DFT results

[r²SCAN] low-density amorphous structure of InGaZnO₄ at 5.53 grams per cubic centimetre, Ga atom (bonded to 4 O at 1.79 to 1.93 Å), defect-free, quenched sample 5 (remark: such values missed their lab check; a learned potential made the glass): quadrupole coupling C_Q of ⁷¹Ga = 25.7 MHz, field-gradient asymmetry η = 0.80